First-principles data

At the r2SCAN+rVV10 level, rubidium arsenide (P63/mmc, no. 194) shows a calculated band-gap energy of 0.1 eV.
According to r2SCAN, CaBe2Si2 (I4/mmm, no. 139) has a calculated band-gap energy of 0.0 eV.